First-principles data

Q: What does hybrid DFT (HSE06) give for AuGa16In15Sb32 [I-4m2]?
A: The theoretical band gap E_g is 0.0 eV.

Q: What does DFT (r2SCAN) give for Ta4Nb3Pt [P4/mmm]?
A: The theoretical band gap E_g is 0.0 eV.

Task: estimate the hybrid DFT (HSE06) result for lead zirconium oxide (PbZrO3) [I4/m].
Answer: theoretical band gap E_g 3.4 eV

Task: estimate the DFT (r2SCAN) result for NiTi8Zn3 [P4/mmm].
Answer: theoretical band gap E_g 0.0 eV